Calculated properties

H-Ge(111) surface with each top Ge atom singly terminated, etch step (*Ge)SiH2(OH) + HCl(g) → *GeH + SiH2Cl(OH)(g) (HCl breaking the last Si-Ge back bond), supercell cross-section 1.25 nm² by HSE06-D3(BJ)//r2SCAN+rVV10 (remark: its k-points omit Γ, so the gap may be too wide) -> vacuum-referenced energy of the slab's lowest unoccupied state after reaction and desorption of any volatile product -3.06 eV